DFT results

PBEsol ΔSCF on r2SCAN+rVV10 geometries predicts that a surface Hf atom (bonded to 5 O, and to 2 F of the adsorbate; 1.3 Å below the adsorbate-free surface's top heavy atom) beside reacted ClF3 (split into ClF (on O) and 2 × F (on Hf)) on pristine (-111) facet of m-HfO2 (surface coverage 0.76 nm⁻²) (remark: its lab check passed, but had no case like this; its calibration, in a metal, may not carry over; other products may be lower; less sure for a transition metal in a compound) has a core-level Hf 4f7/2 binding energy (from the vacuum level of the adsorbate-free surface, calibrated to one measured line) of 21.50 eV.